AgAsTeO6 [P-31c]
functional: HSE06
calculated energy gap: 2.13 eV

Li4Pt9H27 [P4/mmm]
functional: r2SCAN
density ρ: 8.22 g cm⁻³
energy relative to competing phases: 14 meV atom⁻¹
cohesive energy: 3.19 eV/atom
DOS(EF): 0.11 per eV per atom